GW (G0W0 from HSE06) gives Mg$_5$BeNiS$_8$ [No. 71] a theoretical band gap of 1.90 eV.